Simulation summary

At the PBEsol level, tetragonal Mg2Cd2ZnS5 in I-4m2, tetragonal shows an effective mass of electrons of 0.19 m_e.